CsCdInTe3 (space group C2/c) was studied in r2SCAN, where its length of lattice vector a equals 12.718 angstrom, its length of lattice vector b equals 12.719 angstrom, its lattice parameter c equals 24.747 angstrom and its crystallographic angle β equals 97.40 degrees.